Calculated properties

With r2SCAN+rVV10 with HSE06 band edges, we obtain for a film of P4/mbm Hf₃Ge₂(110) on R3̄ ZnTiO₃(101̄4) (remark: this method failed a lab check: a barrier's change between two metals on one substrate) a Schottky barrier to the conduction band of 0.83 eV and a Schottky barrier to the valence band of 3.94 eV.
Calculations on Mo(110) on Ta2O5(111) (B-type pentoxide structure) with r2SCAN+rVV10 yield an interfacial distance of 1.45 angstrom.